With r2SCAN+rVV10, we obtain for the reaction Si-O + HCl → Si-Cl + H-O of one molecule with one Si-O bond in amorphous SiOₓ with x = 1.75 (modelled as Si40O70) (at one 1.64 Å bond picked for a low product, with the attacked Si bonded to 3 O and 1 Si, and the leaving O to 2 Si at an angle of 139° to the bond, before the molecule comes) (remark: the glass is a bond-switching model) a Bader charge on Si at the site of attack of 2.63 e and a Bader charge on the leaving O atom of -1.63 e.